crystal; symmetry; method; refractive-index anisotropy Δn at 315 nm (when below the direct energy gap); real part of the refractive index at 315 nm (provided the direct gap exceeds the photon energy)
InNbO4; P2/c; r²SCAN with independent particles and G0W0's gap, at 315 nm; 0.122; 2.36
LaOS; C2/m; r²SCAN with independent particles and G0W0's gap, at 315 nm; 0.310; 2.45